Computed values

compound  symmetry  case  theory  remark  ²⁷Al isotropic hyperfine coupling constant [MHz]  b(²⁷Al) = (A∥ − A_iso)/2 [MHz]
alpha-Al2O3  R-3c  Zn on Al's site next to interstitial H, charge +1, spin 1/2, about C1 symmetry, nucleus: Al with 6 O at 1.82 to 1.98 Å, 1.89 Å from the atom with the most spin  PBEsol on HSE06 geometries  the isotropic part lacks core polarization  -16.7  0.52
aluminium nitride  -  complex formed by a Sc atom occupying an Al lattice site and a N vacancy, charge -1, spin 1, about Cs symmetry, nucleus: Al with 4 N at 1.89 to 1.90 Å, 4.84 Å from the atom with the most spin  DD-PBE0 on HSE06 geometries  the isotropic part lacks core polarization  8.00  0.71